DFT results

At the PBEsol level, Zr3TaN4 [Pm-3m] shows an energy of formation of -1.71 eV/atom.
At the r2SCAN level, rhombohedral Pt3Ni [R-3m] shows an energy of formation of -0.07 eV/atom.
According to PBEsol, tetragonal VBiO4 [I4_1/acd] has an energy of formation of -1.99 eV/atom.
At the r2SCAN level, hexagonal Co13Y3B2 [P6/mmm] shows an energy of formation of -0.16 eV/atom.
According to r2SCAN, hexagonal ScSe [P6_3/mmc] has an energy of formation of -1.81 eV/atom.
According to HSE06, triclinic WTi11Hf4O32 [P1] has an energy of formation of -3.18 eV/atom.
According to r2SCAN, orthorhombic Ir2Ta [Cmmm] has an energy of formation of -0.72 eV/atom.
According to r2SCAN, tetragonal In16Cu5Co3 [P4/mmm] has an energy of formation of -0.01 eV/atom.